Simulation summary

Formula  Symmetry  System  Functional  Remark  Result  experiment
Sr3ZnSe4  P-43m  -  r2SCAN+rVV10  -  shear modulus 4 GPa; Young's modulus 13 GPa  -
Cr5Si  P-3m1  (01-11) surface  DFT-r2SCAN  -  surface energy 2.51 J/m2  -
strontium magnesium antimonide (SrMg2Sb2)  P-3m1, no. 164  -  DFT-r2SCAN  another defect is cheaper  energy of the cheapest swap of two unlike atoms 2.44 eV  -
Cu3Mo2O8(OH)2  P-1  -  r2SCAN+U  -  density 4.35 g/cm³; energy above competing phases -9 meV/atom  Cu3Mo2O8(OH)2 (lindgrenite, P21/c): density 4.31 g/cm³ (single crystal, calculated from unit cell, X-ray)
B20 CoSi  -  -  r2SCANh  -  net magnetic moment 0.00 μB/atom  -
Zr2SbN2  P6_3/mmc, no. 194  -  DFT-r2SCAN  -  density 6.53 g/cm³; energy above competing phases 102 meV/atom; cohesive energy 6.15 eV/atom; states at Fermi level 0.28 per eV per atom  -
ordered KTe0.5S1.5  P-3, no. 147  (10-12) slab  r2SCAN+rVV10  perhaps lowered by a distortion  surface energy 0.26 J/m2  -
K2Pb2Ge2O7  P-3  -  DFT-r2SCAN  -  density 5.43 g/cm³; energy above competing phases -42 meV/atom; cohesive energy 4.45 eV/atom  -
RuTeSe  P2_13, no. 198  neutral Se vacancy (VSe), Se-rich limit  r2SCAN+rVV10  -  formation energy 3.68 eV  -
Y16PdAl15O48  P-1  -  DFT-PBEsol  -  bulk modulus 202 GPa  -
NiZr4O3(PO4)(P2O7)3  P1, no. 1  -  DFT-HSE06  -  calculated least direct gap 2.11 eV  -
PdSb2  Pa-3  species: O2  r2SCAN+rVV10  -  energy given off on taking up O2 4.58 eV per molecule; mass that the first step takes up as O2 6.9 %  -
lithium zirconium oxide (Li4ZrO4)  Cmcm, no. 63  -  DFT-HSE06  -  calculated band gap 6.15 eV  -
CoCu3Al4  Im-3m  -  DFT-r2SCAN  -  formation energy -0.29 eV/atom  -
MgCdGe2P4  I-4, no. 82  -  DFT-HSE06  -  calculated least direct gap 2.15 eV; calculated band gap with spin-orbit coupling 2.13 eV  -
BaGa(BO3)F2  P6_3/m, no. 176  -  G0W0 with the Bethe-Salpeter equation (from r2SCAN)  -  energy of the lowest direct exciton by G0W0 and the Bethe-Salpeter equation 8.17 eV; calculated binding energy of the exciton that the optical gap counts 0.94 eV  -
thallium magnesium tin selenide (Tl2MgSnSe4)  I-42m, no. 121  -  DFT-HSE06  -  calculated band gap 1.07 eV  -
Fe2O2(TeO3)  P2_1/c, no. 14  neutral Fe vacancy (VFe), Fe-rich limit  r2SCAN+U  -  formation energy 6.36 eV  -
Rb2Se3  Cmc21  -  r2SCAN+rVV10  -  density 4.09 g/cm³; energy above competing phases -40 meV/atom; cohesive energy 2.91 eV/atom  -
Ag2HgSiTe4  I-42m, no. 121  interstitial Co (Co_i)  r2SCAN, against HSE06's band edges  -  defect's donor level, below the conduction-band bottom 0.08 eV; defect's deepest level, from the nearer band edge 0.23 eV  -
Sc3SiSe2  C2/c, no. 15  (10-1) slab  DFT-r2SCAN  -  surface energy 0.68 J/m2  -
Pb2MgTeO6  Fm-3m  -  HSE06 with spin-orbit coupling  -  share of Rashba's pattern in the conduction edge's spins in HSE06 0.00 %; valley splitting of the valence edge in HSE06 0.000 meV; excess of the least direct gap over the band gap with spin-orbit coupling in HSE06 0.00 eV  -
YRh2  P63/mmc  (21-30) surface  r2SCAN+rVV10  -  surface energy 2.18 J/m2  -
strontium gallium oxide (Sr3Ga2O6)  R-3c, no. 167  -  DFT-r2SCAN  -  density 5.74 g/cm³; energy above competing phases 56 meV/atom; cohesive energy 5.16 eV/atom  -